Computed values

## reaction Ru(dmpd)2* + O* → Ru(dmpd)* + CH3C(CH2)CHC(CH3)CH2O* on Ru(0001), dmpd: 2,4-dimethylpentadienyl
harmonic transition-state theory on RPBE//rev-vdW-DF2 results
remark: the path may rise further; only an estimate, as no saddle converged
log10 of the forward rate constant in s⁻¹ at 200 °C, per site at unit coverages: 4.8
log10 of the forward rate constant in s⁻¹ at 300 °C, per site at unit coverages: 5.9
log10 of the forward rate constant in s⁻¹ at 400 °C, per site at unit coverages: 6.7
base-10 logarithm of the per-site reverse rate constant in s⁻¹ at 300 °C and unit coverages: -2.1

## dissociation of adsorbed SiH3N(CH3)2 into adsorbed SiH2N(CH3)2 and H on the Br-covered, Si-terminated NbSi2(10-12) surface (6.5 Br nm⁻²), 1.53 nm² cell
harmonic transition-state theory on rev-vdW-DF2 results
remark: this method missed its lab check on clean surfaces' barriers; the surface itself rearranges; the layer rearranges into a higher form than its reference, and a lower one may exist; getting through the layer probably has a higher barrier; may be too fast, as any rise to the separated fragments isn't counted
log10(k_1/s⁻¹), forward step, T = 200 °C: 4.8
log10(k_1/s⁻¹), forward step, T = 300 °C: 5.5
log10(k_1/s⁻¹), forward step, T = 400 °C: 6.0
log10 of the reactive sticking probability at 300 °C, assuming no blocking by the layer: -7.2

## reaction TiCl4* + SiH3* → TiCl3* + SiH3Cl* on the Si/Ti-terminated Ti5Si3(0001) surface
harmonic transition-state theory on rev-vdW-DF2 results
remark: this method missed its lab check on barriers; the program warned about an electronic state; a much lower path may exist; only an estimate, as no saddle converged; further bonds break past the saddle
log10 of the forward rate constant in s⁻¹ at 200 °C, per site at unit coverages: -18.4
log10 of the forward rate constant in s⁻¹ at 300 °C, per site at unit coverages: -12.8
log10 of the forward rate constant in s⁻¹ at 400 °C, per site at unit coverages: -8.8
base-10 logarithm of the per-site reverse rate constant in s⁻¹ at 300 °C and unit coverages: -19.7

## reaction Rh(CH2CHCHCH2)(Cp)* → Rh(CH2CHCHCH2)* + (Cp)* on Rh(111) precovered with 10.2 O per nm², 1.57 nm² cell
harmonic transition-state theory on optB88-vdW//rev-vdW-DF2 results
remark: the same calculation in rev-vdW-DF2 missed its lab check on clean surfaces' barriers; an adsorbate's ring lies on the surface, and has nearly left its metal; the saddle has no imaginary mode on a rigid slab; may be too fast, as any rise to the separated fragments isn't counted
log10(k_1/s⁻¹), forward step, T = 200 °C: 11.4
log10(k_1/s⁻¹), forward step, T = 300 °C: 11.7
log10(k_1/s⁻¹), forward step, T = 400 °C: 11.9